Simulation summary

r2SCAN shifted to the HSE06 gap + spin-orbit coupling gives ULi4K2O6 in P-3m1 a n⊥c (λ = 589 nm) of 1.79 and a refractive index for 589 nm light polarised parallel to the c-axis of 1.78.

r2SCAN shifted to the HSE06 gap predicts that Cd2P2O7·2H2O in P-1 has a n(589 nm) at 26° from the b axis of 1.65, a RI at 589 nm (30° from the c axis) of 1.66 and a refractive index at 589 nm for light polarized at 15° to a of 1.67.

r2SCAN+rVV10 shifted to the HSE06 gap gives Ag5HgCl12 in P-1 a n(589 nm) at 31° from the b axis of 1.52, a refractive index at 589 nm for light polarized at 38° to a of 2.29 and a RI at 589 nm (43° from the c axis) of 2.43.

r2SCAN shifted to the HSE06 gap predicts that GaPbTlF6 in P312 has a n⊥c (λ = 589 nm) of 1.66 and a refractive index for 589 nm light polarised parallel to the c-axis of 1.63.

r2SCAN shifted to the HSE06 gap predicts that BeNa2GeS4 in I-4 has a n⊥c (λ = 589 nm) of 2.24 and a refractive index for 589 nm light polarised parallel to the c-axis of 2.19.

r2SCAN+rVV10 shifted to the HSE06 gap gives RbNa2Ag3As2 in R-3m a n⊥c (λ = 589 nm) of 3.69 and a refractive index for 589 nm light polarised parallel to the c-axis of 3.86.

r2SCAN+U shifted to the HSE06 gap gives Fe3MnCa4O10 in P21/c a RI at 589 nm (34° from the c axis) of 2.09, a RI at 589 nm (along b) of 2.09 and a refractive index at 589 nm for light polarized at 54° to a of 2.14.

r2SCAN+rVV10 shifted to the HSE06 gap gives C20H22Ag2F12O4S4 in P-1 a refractive index at 589 nm for light polarized at 41° to a of 1.64, a RI at 589 nm (11° from the c axis) of 1.71 and a n(589 nm) at 25° from the b axis of 1.79.

r2SCAN+rVV10 shifted to the HSE06 gap predicts that C8H14Cl2N2O2Pd in P-1 has a RI at 589 nm (44° from the c axis) of 1.71, a n(589 nm) at 47° from the b axis of 1.73 and a n(589 nm) at 43° from the b axis of 1.79.

r2SCAN shifted to the HSE06 gap + spin-orbit coupling predicts that ordered Ba0.2Sr0.8Te in I4/mmm has a n⊥c (λ = 589 nm) of 2.53 and a refractive index for 589 nm light polarised parallel to the c-axis of 2.52.

r2SCAN shifted to the HSE06 gap predicts that Be2NaK3F8 in P-3m1 has a n⊥c (λ = 589 nm) of 1.37 and a refractive index for 589 nm light polarised parallel to the c-axis of 1.38.

r2SCAN+rVV10 shifted to the HSE06 gap predicts that Ce2NI3 in C2/m has a n(589 nm) at 13° from the b axis of 2.04, a refractive index at 589 nm for light polarized at 18° to a of 2.22 and a RI at 589 nm (43° from the c axis) of 2.36.